First-principles data

Q: What does r²SCAN+rVV10 give for a-As6Se94 (remark: a learned potential made the glass; its conductivities tend to be high)?
A: The minimum thermal conductivity κ_min at 300 K from the Cahill model is 0.22 W m-1 K-1, the Cahill-Pohl minimum thermal conductivity at high temperature is 0.23 W m-1 K-1, the speed of sound (longitudinal) is 1.97 km/s and the transverse sound velocity is 1.02 km/s.

Q: What does r²SCAN+rVV10 give for a-Ga19Ge47Se34 (remark: a learned potential made the glass; this method failed its lab check; its conductivities tend to be low)?
A: The AF thermal conductivity at 300 K is 0.281 W m-1 K-1 and the thermal diffusivity α at 300 K is 0.178 mm²/s.

Task: estimate the r²SCAN+rVV10 result for amorphous Si34Ge33Se33 (remark: a learned potential made the glass).
Answer: harmonic specific heat at 500 K 0.401 J g⁻¹ K⁻¹ and harmonic specific heat at 600 K 0.406 J g⁻¹ K⁻¹

Task: estimate the r²SCAN+rVV10 result for a-C0.64Si0.22N0.14 (density 2.626 g/cm³) (remark: a learned potential made the glass).
Answer: harmonic specific heat at 500 K 1.10 J g⁻¹ K⁻¹ and harmonic specific heat at 600 K 1.21 J g⁻¹ K⁻¹

Q: What does r²SCAN+rVV10 give for a-Zn0.71Si0.29O1.29 (remark: a learned potential made the glass)?
A: The dens. is 4.464 g/cm^3, the Young's modulus is 89.605 GPa, the cation coordination number (mean) is 4.160, the mean bond length is 1.889 Å and the formation energy per atom (E_form) is -2.106 eV per atom.

Q: What does r²SCAN+rVV10 give for amorphous Ta70Hf17Ti13 oxide (remark: a learned potential made the glass)?
A: The mean Born effective charge (BEC) on hafnium atoms is 5.41 e, the mean Born effective charge (BEC) on oxygen atoms is -2.49 e, the mean Born effective charge (BEC) on tantalum atoms is 6.09 e and the mean Born effective charge (BEC) on titanium atoms is 4.78 e.

Task: estimate the r²SCAN+rVV10 result for a-Si0.64Al0.27Ti0.09O1.865 (remark: a learned potential made the glass; this method failed its lab check; its conductivities tend to be low).
Answer: harmonic (Allen-Feldman) thermal conductivity at 600 K 1.04 W m-1 K-1

Task: estimate the r²SCAN+rVV10 result for a-Si0.57Al0.38B0.05O1.785 (remark: a learned potential made the glass).
Answer: harmonic specific heat at 100 K 0.268 J g⁻¹ K⁻¹, harmonic specific heat at 150 K 0.425 J g⁻¹ K⁻¹, harmonic specific heat at 200 K 0.558 J g⁻¹ K⁻¹, harmonic specific heat at 250 K 0.670 J g⁻¹ K⁻¹, harmonic specific heat at 300 K 0.762 J g⁻¹ K⁻¹ and harmonic specific heat at 400 K 0.901 J g⁻¹ K⁻¹

Q: What does r²SCAN+rVV10 give for amorphous Al80Si20 oxynitride with 50% N (remark: a learned potential made the glass; this method failed its lab check; its conductivities tend to be low)?
A: The harmonic (Allen-Feldman) thermal conductivity at 600 K is 1.79 W m-1 K-1.

Task: estimate the HSE06 result for a Si-on-O antisite in a-O0.6667Si0.3333 (remark: this method missed its lab check; a learned potential made the glass; HSE06 spreads holes too much in silica).
Answer: std. dev. over sites, vertical level vs. VBM, +2 → +1 0.87 eV, std. dev. over sites, vertical level vs. VBM, +1 → +2 0.50 eV, std. dev. over sites, vertical level vs. VBM, +1 → 0 0.31 eV, std. dev. over sites, vertical level vs. VBM, 0 → +1 0.57 eV, std. dev. over sites, vertical level vs. VBM, -1 → 0 0.34 eV and std. dev. over sites, vertical level vs. VBM, -2 → -1 0.42 eV

Task: estimate the r²SCAN+rVV10 result for a-Al0.9Sc0.1OxNy (N/(N+O) = 0.27) (remark: a learned potential made the glass).
Answer: mean Born effective charge (BEC) on aluminum atoms 2.70 e, mean Born effective charge (BEC) on nitrogen atoms -2.31 e, mean Born effective charge (BEC) on oxygen atoms -2.03 e and mean Born effective charge (BEC) on scandium atoms 3.44 e

Task: estimate the r²SCAN+rVV10 result for a-Si0.71Zr0.2B0.09O1.955 (remark: a learned potential made the glass).
Answer: harmonic specific heat at 100 K 0.243 J g⁻¹ K⁻¹, harmonic specific heat at 150 K 0.373 J g⁻¹ K⁻¹, harmonic specific heat at 200 K 0.480 J g⁻¹ K⁻¹, harmonic specific heat at 250 K 0.569 J g⁻¹ K⁻¹, harmonic specific heat at 300 K 0.644 J g⁻¹ K⁻¹ and harmonic specific heat at 400 K 0.756 J g⁻¹ K⁻¹